Calculated properties

Task: estimate the r²SCAN result for the bound P–vacancy pair, with the vacancy on the Al site, in RhAl (rhodium aluminide) (space group Pm3̄m, No. 221) (P with 8 Rh and 6 Al neighbors).
Answer: shortest P-Rh distance 2.51 Å, shortest P-Al distance 3.04 Å and distance of P from the nearest ideal Al site (a vacated one) 0.00 Å